At the r2SCAN meta-GGA level, an isolated Hg solute atom in W shows a heat of solution of Hg on W's site of 3.04 eV, a heat of solution of Hg on W's site at saturation of 3.04 eV, a change of volume by one atom of Hg on W's site of 3.4 Å³ and a binding energy of Hg on W's site with a vacancy of 0.98 eV.